In9SnBi2 (P4/mmm) was studied in r2SCAN meta-GGA, where its unit-cell parameter a equals 4.588 Å, its c-axis lattice parameter equals 15.85 Å, its density equals 7.814 g/cm3, its average nearest-neighbor distance ⟨d_NN⟩ equals 3.245 Å, its min. Sn–1NN distance equals 3.244 Å and its longest Sn bond length in the first coordination shell equals 3.420 Å.
NbHfBa2Se6 (No. 123) was studied in GGA-PBEsol, where its E_form equals -1.38 eV atom⁻¹.
Bi3Ba2Au8Sb (No. 6) was studied in GGA-PBEsol, where its electronic DOS in a window of about ±0.4 eV centered on the Fermi energy equals 0.321 states/eV per atom.
Pt2Ge3 (No. 194) was studied in GGA-PBEsol (remark: without LO-TO splitting), where its highest-frequency Γ mode without LO–TO splitting equals 214 cm-1.